Computed values

| crystal | symmetry | functional | magnetization M [μ_B/atom] |
|---|---|---|---|
| TiMoB | Cmcm | r²SCAN+rVV10 | 0.00 |